At the transition-state theory on rev-vdW-DF2//r2SCAN+rVV10 level, tetrakis(dimethylamido)hafnium adsorbed on a full inhibitor layer of benzotriazole (bound by benzotriazole + OH* → C6H4N3* + H2O; 4.2 per nm²), less one molecule per cell, on amorphous HfO2 with 6.7 OH per nm² (1.19 nm² cell, gas at 10 Pa) (remark: not checked against measurements; one patch of a glass that a learned potential made; with estimated vibrations) shows a log10 of the equilibrium fractional coverage by the intact molecule, ignoring reactions (250 °C) of -9.4.
At the transition-state theory on HSE06-D3(BJ)//r2SCAN+rVV10 level, the reaction C8H18O3P* + H2 → OctPO3H2 + H* at a full inhibitor layer of octylphosphonic acid (bound by OctPO3H2 + NH2* → PC8H18O3* + NH3; 4.3 per nm²) on a-Si3N4 slab terminated by NH2 (4.3 nm⁻²) and NH (4.3 nm⁻²) (1.16 nm² cell, gas at 10 Pa) (remark: r2SCAN+rVV10 missed its lab check on layers' densities and losses; its edge-sharing tetrahedra may be unusually reactive; one patch of a glass that a learned potential made; the slab has a lower form) shows a log10 of the reverse rate constant in s⁻¹ (250 °C) of -1.8, a Arrhenius activation energy of desorption of the gaseous product (250 °C) of 2.11 eV, a log10 of the rate constant of desorption of the gaseous product in s⁻¹ (250 °C) of 0.4 and a log10 of the reaction probability per collision (250 °C) of -28.0.
According to transition-state theory on optB88-vdW//r2SCAN+rVV10, the reaction MoCl5 → MoCl5* (between the inhibitors) at a full inhibitor layer of butanethiol (bound by BuSH → C4H9S* + ½ H2; 6.1 per nm²), less one molecule per cell, on clean tungsten (110) surface (1.48 nm² cell, gas at 10 Pa) (remark: not checked against measurements; from a constrained structure, not a true saddle; the inhibitors move aside, over an unknown barrier; the reference layer relaxed to a lower form; the top may be a constrained point on the way into the layer; with estimated vibrations) has a log10 of the reverse rate constant in s⁻¹ (400 °C) of -5.2 and a log10 of the reaction probability per collision (400 °C) of 0.0.
According to optB88-vdW//r2SCAN+rVV10, the reaction [C6H6N]* + Hf(MeCp)2Me2 → Me* + [C6H6N]Hf(MeCp)2Me (Hf(MeCp)2Me2 = dimethylbis(methylcyclopentadienyl)hafnium) at a full inhibitor layer of aniline (bound by aniline → C6H6N* + ½ H2; 5.4 per nm²), less one molecule per cell, on bare Cu(111) (1.48 nm² cell) (remark: not checked against measurements; a higher saddle may lie on the way; a lower path may exist; a surface atom is drawn up, over an unknown barrier; an inhibitor lifts off the surface, over an unknown barrier; an unconfirmed saddle) has a transition-state energy (relative to the separated reactants) of 1.24 eV and an activation barrier (from the adsorbed state) of 2.12 eV.
According to r2SCAN+rVV10, the reaction [I]* + Ru(EtCp)2 → EtCp* + [I]Ru(EtCp)* (Ru(EtCp)2 = bis(ethylcyclopentadienyl)ruthenium) at a full inhibitor layer of iodoethane (bound by EtI → C2H5* + I*; 1.7 per nm²), less one molecule per cell, on TiN(100) (clean surface) (1.78 nm² cell) has a Bader charge of the reacting Ti atom at the transition state of 1.87 e, a Bader charge of the reacting I atom at the transition state of -0.64 e and a Bader charge of the reacting Ru atom at the transition state of 0.67 e.
At the optB88-vdW//r2SCAN+rVV10 level, the reaction O-H* + Ru(EtCp)2 → O-Ru(EtCp)* + EtCpH (Ru(EtCp)2 = bis(ethylcyclopentadienyl)ruthenium) at a full inhibitor layer of bis(dimethylamino)dimethylsilane (bound by SiMe2(NMe2)2 + H* → SiC4H12N* + C2H7N; 2.0 per nm²) on amorphous MoO3 with 4.1 OH/nm² (model of the native oxide on Mo) (1.46 nm² cell) (remark: not checked against measurements; a spectator ligand has slipped on or left its metal; one patch of a glass that a learned potential made) shows a reaction energy (from the separated reactants to the adsorbed products) of 1.18 eV.
At the transition-state theory on r2SCAN+rVV10 level, the reaction [C2H3O2]* + HfCl4 → Cl* + [C2H3O2]HfCl3* at a full inhibitor layer of acetic acid (bound by AcOH + OH* → C2H3O2* + H2O; 4.5 per nm²), less one molecule per cell, on hydroxylated monoclinic ZrO2(-111), with 4.5 bridging OH per nm² (1.33 nm² cell, gas at 10 Pa) (remark: not checked against measurements; a higher saddle may lie on the way; an unconfirmed saddle; in the adsorbed product the ligand only bridges to the surface; the product can fall back, so it assumes a further step that takes 1 s; with estimated vibrations) shows a log10 of the net rate per site in s⁻¹, ignoring competing reactions (150 °C) of 3.2, a log10 of the net rate per site in s⁻¹, ignoring competing reactions (250 °C) of 2.6 and a log10 of the net rate per site in s⁻¹, ignoring competing reactions (350 °C) of 2.2.
According to optB88-vdW//r2SCAN+rVV10, the reaction [C6H5O3P]H* + MoO2Cl2 → [C6H5O3P]MoO2Cl* + HCl at a full inhibitor layer of phenylphosphonic acid (bound by PhPO3H2 + OH* → PC6H6O3* + H2O; 3.4 per nm²), less one molecule per cell, on amorphous SiO2 with 4.1 OH/nm² (1.45 nm² cell) (remark: not checked against measurements; a chelated product may be lower; one patch of a glass that a learned potential made; the slab has a lower form) has a reaction energy (from the separated reactants to the adsorbed products) of -0.69 eV and a reaction energy (from the separated reactants to the separated products) of -0.28 eV.
At the transition-state theory on optB88-vdW//r2SCAN+rVV10 level, bis(ethylcyclopentadienyl)ruthenium adsorbed on a full inhibitor layer of aniline (bound by aniline → C6H6N* + H*; 2.7 per nm²), less one molecule per cell, on Al2O3 (amorphous, bare surface) (1.11 nm² cell, gas at 10 Pa) (remark: not checked against measurements; crowded by its periodic images; one patch of a glass that a learned potential made; with estimated vibrations) shows a log10 of the equilibrium fractional coverage by the intact molecule, ignoring reactions (250 °C) of 0.0.
According to transition-state theory on rev-vdW-DF2//r2SCAN+rVV10, the reaction [C8H17S]* + HfCl4 → Cl* + [C8H17S]HfCl3 at a full inhibitor layer of 1-octanethiol (bound by OctSH → C8H17S* + ½ H2; 5.7 per nm²), less one molecule per cell, on clean ruthenium (0001) surface (1.57 nm² cell, gas at 10 Pa) (remark: not checked against measurements; from a constrained structure, not a true saddle; the products lie above the transition state; the reference layer relaxed to a lower form; the top may be a constrained point on the way into the layer; with estimated vibrations) has a log10 of the rate constant of the reaction from the adsorbed state in s⁻¹ (250 °C) of 0.9.
At the r2SCAN+rVV10 level, MoF6 adsorbed on Si0.5Ge0.5(100)-(2×1), with one H on each dimer atom (1.22 nm² cell) (remark: an electron probably moves on adsorption; one random arrangement of the alloy) shows a shortest distance from the molecule's F to the surface's Ge of 3.09 Å and an elongation of the molecule's most stretched Mo-F bond on adsorption of 3 %.
According to transition-state theory on HSE06-D3(BJ)//r2SCAN+rVV10, bis(ethylbenzene)molybdenum adsorbed on wurtzite-type CoO(0001) surface with a bridging OH coverage of 5.7 nm⁻² (model of the native oxide of Co) (1.40 nm² cell, gas at 10 Pa) (remark: not checked against measurements) has a log10 of the equilibrium fractional coverage by the intact molecule, ignoring reactions (250 °C) of -4.8.